DFT results

otavite (CCdO3) (R-3c) was studied in r²SCAN, where its elastic stiffness c44 equals 36.0 GPa and its elastic stiffness c66 equals 46.4 GPa.
body-centered cubic Na was studied in HSE, where its elastic stiffness c44 equals 6.2 GPa and its elastic stiffness c66 equals 6.2 GPa. Experimentally, it has a C44 of 4.2 GPa (cubic, single crystal, 298 K, adiabatic).
titanium aluminum carbide (Ti3AlC2) (P63/mmc) was studied in r²SCAN, where its elastic stiffness c44 equals 128 GPa.
Bi2Ga4O9 (Pbam) was studied in r²SCAN, where its elastic stiffness c44 equals 68.8 GPa and its elastic stiffness c66 equals 77.4 GPa.
Within r²SCAN, dysprosium vanadium oxide (DyVO4) (I41/amd) is found to have an elastic stiffness c44 of 49.2 GPa and an elastic stiffness c66 of 18.6 GPa. As measured, it has a C66 of 15 GPa (tetragonal I4_1/amd, 298 K, Brillouin scattering).
Within r²SCAN, AuGa2 intermetallic (Fm-3m) is found to have an elastic stiffness c44 of 26.1 GPa and an elastic stiffness c66 of 26.1 GPa.
Within r²SCAN, half-Heusler HfNiSn (F-43m) is found to have an elastic stiffness c44 of 81.5 GPa and an elastic stiffness c66 of 81.5 GPa.